Q: What does optB88-vdW//r2SCAN+rVV10 give for the reaction C5H13O2Si* + H2O → C5H14O3Si + H* at a full inhibitor layer of trimethoxy(propyl)silane (bound by Si(nPr)(OMe)3 → SiC5H13O2* + CH2O* + ½ H2; 2.0 per nm²) on Mo (110), bare (supercell area of 1.54 nm²) (remark: r2SCAN+rVV10 missed its lab check on layers' densities and losses)?
A: The final-state energy with products adsorbed, relative to reactants at infinite separation is -0.14 eV, the energy of the separated products relative to the separated reactants is 0.64 eV, the E(separated products) − E(separated reactants), with the surface annealed is 0.24 eV and the energy of desorption of the volatile product is 0.79 eV.

Q: What does DLPNO-CCSD(T)/CBS//B3LYP-D4 plus ωB97M-V/SMD solvation give for the aqueous cleavage of the Si-O bond of Si(CH3)3-OH (a cluster model of a low-k organosilicate) by F⁻ (3 further explicit waters, etchant at 1 mol/L, associative path) (remark: this method missed its lab check; the change with temperature is unreliable)?
A: The log₁₀(k$_{TST}$/s⁻¹) per bond (80 °C, [etchant] = 1 M) is -3.7.

Task: estimate the RPBE + transition-state theory with r2SCAN vibrations result for HfSi$_{2}$ [Cmcm] (exactly stoichiometric) (remark: the same calculation in r2SCAN missed its lab check on diffusion in compounds; a lower path may exist).
Answer: Arrhenius activation energy of the c-axis mass-transport diffusion coefficient of complete formula units (not a tracer coefficient) at 300 °C 3.47 eV, log10[D$_{f}$.u. (cm² s⁻¹)] for net mass transport, not tracer diffusion, at 100 °C, ∥ c -47.2, log10[D$_{f}$.u. (cm² s⁻¹)] for net mass transport, not tracer diffusion, at 300 °C, ∥ c -30.9 and log10[D$_{f}$.u. (cm² s⁻¹)] for net mass transport, not tracer diffusion, at 400 °C, ∥ c -26.4

Task: estimate the HSE06 result for a Si dangling bond (backed by two N and one O) with Sb in place of the Si near the interface of SiO2 on Si3N4 (a-Si$_{3}$N$_{4}$ side of interface 2, d = 0.7 Å) (remark: one site in one model; this method missed its lab check).
Answer: isotropic part of the 121Sb hyperfine tensor at the atom with the largest spin, charge state -1 52.6 MHz

Q: What does PBEsol ΔSCF on r2SCAN geometries give for Rh on In's site in bixbyite In2O3 [Ia-3] (charge 0, on the In site with 6 O at 2.18 Å, atom: In with 6 O at 2.14 to 2.22 Å, 3.3 Å from the defect) (remark: such values missed their lab check, which had only other elements)?
A: The In 3d core-level shift relative to the same site in the perfect crystal is -0.11 eV and the In 3d core-level binding energy shift relative to the average over In sites in the perfect crystal is -0.10 eV.

Q: What does r2SCAN ΔSCF on r2SCAN+rVV10 geometries give for an O atom (in C2H7O2Si; bonded to H and O; accepting an H bond from O, donating an H bond to O) of the adsorbed product of the step O-SiMe2(NMe2)* + H2O2 → O-SiMe2(OOH)* + HNMe2 (earlier: SiMe2(NMe2)2 binds at O-H and loses NMe2 as HNMe2) on α-cristobalite SiO2(101) with 4.9 single silanols per nm² (coverage 0.61 per nm²) (remark: not checked against measurements; the product may have lower forms)?
A: The initial-state part of the O 1s shift (relative to O bonded to H and O in gaseous H2O2) is 0.31 eV.

Q: What does r2SCAN on r2SCAN+rVV10 geometries give for a surface Ir atom (bonded to 9 Ir, and to Cl of the adsorbate; level with the adsorbate-free surface's top heavy atom; one of 4 alike) beside reacted InCl3 (split into Cl2In (on Ir) and Cl (on Ir)) on bare (111)-oriented iridium surface (0.98 nm⁻² coverage) (remark: other products may be lower)?
A: The Q$_{Bader}$ of Ir (ground state) is 0.05 e, the net Bader charge of the core-ionized iridium atom, core-hole charge included is -0.11 e and the range (max − min) of Ir 4f7/2 shifts over like atoms in the initial-state approximation is 0.14 eV.

Task: estimate the transition-state theory on r2SCAN+rVV10 result for the reaction O-H* + Hf(NMe2)4 → O-Hf(NMe2)3* + HNMe2 (Hf(NMe2)4 = tetrakis(dimethylamido)hafnium) at a full inhibitor layer of pyridine (bound by pyridine + H* → C5H6N*; 1.4 per nm²) on amorphous TiO$_{2}$ film surface with an areal OH density of 4.1/nm² (1.46 nm² surface unit cell, gas-phase pressure of 10 Pa) (remark: not checked against measurements; includes a rearrangement of the surface; one patch of a glass that a learned potential made; the reference layer relaxed to a lower form; with estimated vibrations).
Answer: Arrhenius-form activation energy for release of the gaseous product from the surface at 250 °C 0.74 eV, base-10 logarithm of the Arrhenius A factor for release of the gaseous product from the surface, in s⁻¹, at 250 °C 18.0 and log10 of the desorption rate constant of the gaseous product in s⁻¹ at 250 °C 10.9

Q: What does PBEsol on HSE06 geometries give for a substitutional Al dopant neighboring a substitutional S dopant in diamond cubic Si [Fd$\bar{3}$m] (charge 0, spin 1/2, about Cs symmetry, nucleus: Si with 4 Si at 2.35 to 2.36 Å, 5.77 Å from the atom with the most spin, mean of 2 alike) (remark: the isotropic part lacks core polarization)?
A: The isotropic part of the ²⁹Si hyperfine tensor is -29.4 MHz and the ²⁹Si dipolar hyperfine coupling T (A∥ = a$_{iso}$ + 2T) is -1.19 MHz.

Task: estimate the PBE0-D3(BJ) on r2SCAN+rVV10 geometries result for the reaction Al-O + HF → Al-F + H-O of one molecule with one Al-O bond in amorphous Zr2Al2O7 (at one 1.74 Å bond picked for a low transition state, with the attacked Al bonded to 4 O, and the leaving O to 2 Al and 1 Zr at angles of 115° and 129° to the bond) (remark: a learned potential made the glass; the molecule splits at another bond first; the attacked bond doesn't fully break).
Answer: computed zone-centre energy gap of the cell at the product geometry 5.78 eV

Task: estimate the LAK on r2SCAN geometries result for an O atom (bonded to 2 In and 2 Zn; 3.51 Å from the defect) at interstitial H (charge -1; as a hydroxyl; nearest metals Zn at 2.4 Å, Zn at 2.6 Å, Ga at 2.7 Å, In at 2.8 Å and In at 2.8 Å) in a-InGaZnO (In:Ga:Zn = 4:2:3) (remark: such values missed their lab check; a learned potential made the glass; metals trap two of the electrons, and in HSE06 such forms are almost never as stable as charge +1).
Answer: nuclear quadrupole coupling constant C_Q of ¹⁷O 1.50 MHz

Q: What does r2SCAN+rVV10 give for the reaction Si-Si + HF → Si-F + H-Si of one molecule with one Si-Si bond in hydrogenated amorphous silicon carbide (SiC:H) with 42% H (modelled as Si40C44H60) (at one 2.48 Å bond picked as typical, with the attacked Si bonded to 3 C and 1 Si, and the leaving Si to 3 C and 1 Si at angles of 99°, 107° and 110° to the bond, in the product) (remark: the glass is a bond-switching model)?
A: The distance of the leaving Si from the Si under attack is 3.61 angstrom, the Si–F distance (attacked atom to the molecule's F) is 1.64 angstrom, the F–H distance (F from the molecule, H the transferred atom) is 3.60 angstrom and the distance of the transferred hydrogen atom from the leaving silicon atom is 1.44 angstrom.

Task: estimate the HSE06 (relaxed in HSE06) result for an O vacancy in amorphous In-Zn oxide (In:Zn = 1:1) (162-atom sample no. 6) (remark: a learned potential made the glass; not checked against measurements; the RPA puts such levels lower in energy).
Answer: CTL (+2/0) depth from the CBM, most stable site at each charge -0.18 eV

Task: estimate the HSE06 on r2SCAN geometries result for an O atom (bonded to 3 In and 1 Zn at 1.99 to 2.37 Å) in a-InGaZnO$_{4}$ (cooling rate 270 K/ps) (non-defective cell, melt-quench realization 3) (remark: such values missed their lab check; a learned potential made the glass).
Answer: nuclear quadrupole coupling constant C_Q of ¹⁷O -2.63 MHz

Q: What does r2SCAN+rVV10 give for acetone adsorbed on bare Ge(100), with buckled dimers (p(2×2)) (intact molecule, surface coverage 0.78 nm^-2)?
A: The surface deformation energy is 0.49 eV, the energy cost of distorting the adsorbate from its free geometry to its adsorbed geometry is 2.21 eV, the E$_{int}$ between the deformed adsorbate and surface is -3.76 eV and the nonlocal vdW term of the adsorption energy is -0.28 eV.

Task: estimate the DD-PBE0 on HSE06 geometries result for Cl substituting for As in cubic GaAs (charge +1, spin 1/2, about C3v symmetry, nucleus: Ga with 3 As at 2.45 to 2.46 Å, with the most spin) (remark: this charge is never the stable one).
Answer: atomic spin population (Voronoi partitioning) 0.360 electrons

Q: What does RPBE//r2SCAN+rVV10 give for the reaction Ca* + F* + HBr(g) → CaBr* + HF(g) at a top Ca atom (originally bonded to 7 F) on CaF2(111) (1.52 nm² cell) (remark: not checked against measurements)?
A: The ΔE$_{uptake}$ of the ligand is -0.01 eV.

Task: estimate the ωB97M(2)//PBE0-D3(BJ) result for the gas-phase reaction GeH3(OiPr) → GeH3 + OiPr (remark: not checked against measurements).
Answer: enthalpy of bond dissociation at 298 K 373.7 kJ/mol

Q: What does r2SCAN on PBEsol geometries give for randomly distributed Ir vacancies in IrAl [Pm$\bar{3}$m] (defect-to-lattice-site ratio 6.1:100, corresponding to 12% of the iridium positions)?
A: The electronic density of states at the Fermi energy, N(E$_{F}$) is 0.18 states/(eV atom).

Task: estimate the r2SCAN result for an O atom (bonded to 1 In and 2 Ga; 2.80 Å from the defect) at an O vacancy (charge +2; the missing O was bonded to 1 In and 2 Ga; nearest metals Ga at 2.1 Å, Ga at 2.3 Å, Ga at 2.5 Å, In at 2.9 Å and Ga at 2.9 Å) in a-InGaZnO (In:Ga:Zn = 1:4:1) (remark: not checked against measurements; a learned potential made the glass; without the cell's charged background, about 0.2 eV higher per unit of positive charge; with the core hole its sign may differ).
Answer: initial-state O 1s core-level binding energy shift relative to the O average in the defect-free film 0.48 eV and ΔE$_{B}$(O 1s, initial state) with respect to the same site in the defect-free cell 0.06 eV

Task: estimate the ωB97M-V//ωB97X-D3(BJ) result for the gas-phase dissociative electron attachment e⁻ + GeMe3(CF3) → GeMe2(CF3) + CH3⁻ (remark: not checked against measurements).
Answer: thermochemical threshold E$_{th}$(0 K) 3.43 eV

Task: estimate the RPBE//rev-vdW-DF2 result for AlHCl adsorbed on the Rh(111) surface (remark: the same calculation in rev-vdW-DF2 missed its lab check; a bond is so stretched that an adsorbate may be little more than its pieces; some starts fell apart, so it may be short-lived).
Answer: E$_{form}$ (ref. Al(s), HCl(g)) -2.85 eV

Q: What does r2SCAN give for an O atom (bonded to 1 In, 1 Ga and 1 Zn; 3.27 Å from the defect) at interstitial H (charge -1; as a hydroxyl; nearest metals Ga at 2.4 Å, Zn at 2.7 Å, Ga at 2.8 Å, Zn at 2.8 Å and Zn at 3.0 Å) in a-InGaZnO (In:Ga:Zn = 3:1:1) (remark: such values missed their lab check; a learned potential made the glass; it may ionize in a larger cell; metals trap two of the electrons, and in HSE06 such forms are almost never as stable as charge +1; includes a lasting rearrangement of the glass)?
A: The nuclear quadrupole coupling constant C_Q of ¹⁷O is 5.50 MHz and the η (EFG) is 0.42.

Task: estimate the r2SCAN+rVV10//rev-vdW-DF2 result for BH adsorbed on the Ru(10$\bar{1}$1) surface (remark: the same calculation in rev-vdW-DF2 missed its lab check).
Answer: energy of formation from BH$_{3}$(g) and H$_{2}$(g) -2.63 eV